GGA-PBEsol gives MoZrNbN<sub>2</sub> (space group R3m) (fixed HfZrNbN<sub>2</sub> cell) an electronic DOS in a window of about ±0.2 eV centered on the Fermi energy of 0.459 states/eV per atom.
mBEEF gives Ag<sub>2</sub>CoSnS<sub>4</sub> (space group I-4) (remark: doubtful: it includes the strain energy of another functional's geometry) a formation energy from the elements of -0.3 eV/atom.